Within HSE12s+SOC, the (11-20) surface of LaYCu2Si2 in P-3m1 (4.1 Å film) is found to have a computed VBM–CBM gap of 0.0 eV.
The (110) surface of Y4RuCu3 in P4/mmm (9.6 Å film) was studied in r2SCAN, where its work function φ equals 3.4 eV.
NiCoFe2 (11-20) in #160 (t_film = 4.9 Å) was studied in r2SCAN, where its magnetic moment per atom equals 2.2 μ_B/atom.
Within HSE06, the (001) surface of HfTa4C5 in I4/m (8.9 Å film) is found to have a computed VBM–CBM gap of 0.0 eV.